InNa3O2 (space group Pmmm); HSEsol; calculated VBM–CBM gap: 0.0 eV
InGaSe₂, 2D sheet, biaxial in-plane strain ε = +4.8%; WC; valence band maximum below the vacuum level: 5.6 eV
InS, 2D sheet; r2SCAN; valence band maximum below the vacuum level: 6.7 eV
Na₃YBr₆ (space group Fm-3m); PW91; calculated minimum direct band gap: 3.100 eV
calcite-type AlBO₃ (space group R-3c), +3% (0001) biaxial strain, out-of-plane dimension fixed; PBEsol; mean nearest-neighbor separation: 1.515 Å; shortest bond length from Al to its first coordination sphere: 1.975 Å; longest Al–neighbour distance in the first coordination sphere: 1.975 Å
InAlSe₃ (space group R-3); PBEsol; incompressibility: 71 GPa
Zn₂SSe (space group P3m1), +1.5% axial strain in the [11-20] direction; PET-OMat-S (machine-learned potential); total energy per atom referenced to zero strain: 1.227 meV atom⁻¹; σ_uniaxial (tensile > 0): 1.175 GPa
WReS₄ (space group P-6m2); LDA (remark: doubtful: it includes the strain energy of another functional's geometry); enthalpy of formation: -0.7 eV/atom
HfZr₃Si₄ (space group Pmmn); PET-OMAD-S (machine-learned potential) (remark: without LO-TO splitting); highest phonon wavenumber at q = 0 (without LO–TO splitting): 366 cm⁻¹
WSiC₂ (space group Pm); PBEsol (remark: doubtful: it includes the strain energy of another functional's geometry); enthalpy of formation: 0.3 eV/atom
CoAl3Cu2 (space group P4mm), at 1.5 GPa; PET-OMat-S (machine-learned potential); cell volume per atom: 13 Å³ per atom
CoNi₂B₃ (space group Amm2), (001) biaxial strain, ε = +1%; SevenNet-l3i5 (machine-learned potential); total energy per atom referenced to zero strain: 1.472 meV atom⁻¹; average in-plane stress (σ_xx + σ_yy)/2 (tensile > 0): 2.917 GPa
Al₃PAsSb (space group P3m1), pressure: 2 GPa; PET-MAD-S 1.6 (machine-learned potential) (remark: without LO-TO splitting); highest phonon wavenumber at q = 0 (without LO–TO splitting): 429 cm⁻¹
CoSnO₃ (space group R-3); PBEsol (remark: not the ground state); enthalpy of formation: -1.2 eV/atom
In₅N₂P₃ (space group Imm2), -0.75% axial strain in the [100] direction; vdW-DF-cx; total energy per atom referenced to zero strain: 0.360 meV atom⁻¹; σ_uniaxial (tensile > 0): -0.727 GPa
TaTiSiGe (space group Pm); PBEsol; cell volume per atom: 15 Å³ per atom